* C18H20CuN6O8 (P-1, No. 2): r2SCAN+rVV10 on-site magnetic moment m_Cu 0.72 μB
* Mg3RhGa3 (C2/m, No. 12): DFT-r2SCAN Rh 4d PDOS per atom integrated over occupied states 8.7, normalized first moment of the occupied Rh 4d projected density of states about EF -2.55 eV, Ga 4s PDOS per atom integrated over occupied states 1.4, normalized first moment of the occupied Ga 4s projected density of states about EF -6.44 eV, Ga 4p PDOS per atom integrated over occupied states 2.7, normalized first moment of the occupied Ga 4p projected density of states about EF -2.97 eV
* Ba2MnReO6 (Fm-3m): r2SCAN+U small-sphere absorption in water over the 400–700 nm range 0.88 μm²/μm³, small-sphere absorption in water over the 700–1350 nm range 0.93 μm²/μm³
* RbAg2MnBr6 (P1, No. 1): r2SCAN+U+rVV10 average QTAIM atomic volume of Rb 28.6 Å^3, average QTAIM atomic volume of Ag 19.5 Å^3, average QTAIM atomic volume of Mn 14.3 Å^3, average QTAIM atomic volume of Br 35.7 Å^3